Simulation summary

According to optB88-vdW, Sb substituting for Sn (site 2 of 2) in Sn3Si5 [I-42m] (1 in 15) (remark: doubtful: it includes the strain energy of another functional's geometry) has an energy of substitution of 0.71 eV.

At the r2SCAN level, Sr-site Y in SrGaSi [I4_1md] (1 of 10 replaced) shows an energy of substitution of -0.63 eV.

According to HSE06, As-site vanadium (site 3 of 4) in AsS2 [P2_1] (1 of 8 replaced) (remark: doubtful: it includes the strain energy of another functional's geometry) has an energy of substitution of -1.85 eV.

According to MACE-MPA-0 (machine-learned potential), Sn-site Ga (site 1 of 2) in AuAg12Sn3 [Amm2] (1 of 6 replaced) has an energy of substitution of 0.02 eV.